With rev-vdW-DF2 on r2SCAN+rVV10 geometries, we obtain for the reaction Si-O + HBr → Si-Br + H-O of one molecule with one Si-O bond in phosphosilicate glass with one P to eight Si (modelled as Si32P4O74) (at one 1.61 Å bond picked as typical, with the attacked Si bonded to 4 O, and the leaving O to 2 Si at an angle of 158° to the bond) (remark: barely checked against measurements; the glass is a bond-switching model; probably about 0.2 eV too low, to judge by coupled cluster on molecules) a barrier height ΔE‡ relative to the infinitely separated molecule and glass of 1.84 eV and an activation barrier ΔE‡ referenced to the molecule's most stable precursor state at the bond of 1.93 eV.